PBEsol+DMFT run on TiCo4Si3 (space group I4/mmm, No. 139), under 9 GPa finished: largest long-lived d-shell local moment in the paramagnetic state = 0.230 Bohr magnetons, largest instantaneous d-shell magnetic moment = 1.587 Bohr magnetons, mass enhancement m*/m = 1.408